DFT results

PBEsol run on TaAlPb₂O₆ in Fm3̄m, at 6 GPa finished: lowest ω_opt(Γ) (< 0 if imaginary) = 12.09 cm^-1
r2SCAN run on Zn₂Rh₃Sb in P3̄m1, +3% [112̄0] uniaxial strain finished: mean strain normal to the load axis = -0.925 %
HISS run on CuPd₃Mn₄ in P4/mmm (remark: not the ground state; doubtful) finished: density of states within about 0.2 eV of the Fermi energy = 0.286 states/eV per atom, spin polarisation near the Fermi level = -7.48 %
vdW-DF-cx run on In2Te in Cmcm finished: average volume per atom = 31 Å³ per atom
PBEsol run on InGaZnO4 in R3m, -1% biaxial strain in the (0001) plane finished: E_strained − E_unstrained = 2.107 meV per atom, average in-plane stress (tensile positive) = -2.849 GPa
r2SCAN run on MoV₄ in R3̄m, at 12 GPa finished: volumetric strain = -5.138 %
PBEsol run on Al₃VMn₂ in P4/mmm finished: elastic tensor component C13 = 116.8 GPa, elastic tensor component C33 = 168.0 GPa, elastic tensor component C44 = 131.5 GPa, largest single-site spin moment (m_max) = 2.398 μB, Hill-averaged Poisson ratio = 0.263, polycrystalline longitudinal sound velocity = 7.089 km/s
LDA run on In₃CuSb₂Te₂ in P4̄m2, -3% [100] uniaxial strain finished: E_strained − E_unstrained = 5.449 meV per atom, longitudinal stress in uniaxial tension (+) or compression (−) = -1.718 GPa
r2SCAN run on Sn9Si in R3m, +3% biaxial strain in the (0001) plane finished: average volume per atom = 35 Å³ per atom
HSE06 run on Al₃Ga₂In₂As₇ in R3m finished: calculated bandgap energy = 1.0 eV
HISS run on BiInNa₂ in Cmcm finished: calculated bandgap energy = 0.0 eV
r2SCAN+D3(BJ) run on ScLuCCl₂ in P2/m finished: conduction-band effective mass = 0.57 m₀
LDA run on VSTe in P3m1 finished: density of states within about 0.2 eV of the Fermi energy = 1.021 states/eV per atom, largest single-site spin moment (m_max) = 0.012 μB
rMS-RPBEl run on Li₆SbAs in P4/nmm, 2:2 superlattice finished: directional harmonic mean hole mass ⟨1/mh*⟩⁻¹ = 0.328 m₀
LDA run on HfTaNbC2 in Imm2, +1% biaxial strain in the (001) plane finished: calculated bandgap energy = 0.0 eV
PBEsol run on HgCs₂SiSe₄ in I4̄, same cell size and shape as Cs₂HgGeSe₄ finished: calculated bandgap energy = 1.5 eV
r2SCAN run on SnZnCuRu in F4̄3m finished: density of states within about 0.2 eV of the Fermi energy = 0.489 states/eV per atom, average Fermi velocity = 6.240 10⁵ m/s
r2SCAN+rVV10 run on Zn3Ga3Te2SeI3 in P31m, on the lattice of Hg3Ga3Te2SeI3 finished: calculated bandgap energy = 1.5 eV
AM05 run on Sn₂AuRh in P3̄m1 finished: density of states within about 0.2 eV of the Fermi energy = 0.448 states/eV per atom
r2SCAN run on ScLuB₂O₆ in R3̄, +0.5% [0001] uniaxial strain finished: average volume per atom = 11 Å³ per atom
HSE06 run on ULi₂O₄ in I4/mmm finished: formation enthalpy = -2.7 eV per atom; vs measured: ULi2O4 (Pnma): formation enthalpy = -1968.2 kJ/mol (298.15 K, weighted average of two calorimetric cycles, solution calorimetry)
AM05 run on Hg4Mg3Se2Te5 in R3m finished: calculated bandgap energy = 0.0 eV
PBEsol run on AgCaSb in P6₃mc finished: Voigt–Reuss–Hill shear modulus = 32.71 GPa, polycrystalline Young's modulus (Hill) = 82.64 GPa, elastic tensor component C11 = 114.0 GPa, elastic tensor component C12 = 58.29 GPa, elastic tensor component C13 = 29.79 GPa, elastic tensor component C33 = 78.91 GPa
PBEsol run on IrPdGe in P-62m finished: bulk modulus B = 219 GPa